Task: estimate the LDA result for MgCd3S2Se2 (space group R3m).
Answer: calculated band gap 0.00 eV

Task: estimate the MGGAC result for tetragonal NaCuC2 (space group P4/mmm, no. 123) (+2% isotropic strain within the (110) plane).
Answer: calculated band gap 1.04 eV